Computed values

sigma-5 (310)[001] symmetric tilt grain boundary in fcc Rh with Cl impurity, Γ = 1/0.91 atoms/nm²
functional: DFT (r2SCAN)
remark: this method missed its lab check
lowest segregation energy, referenced to a substitutional site in bulk Rh (negative values favour segregation): -1.62 eV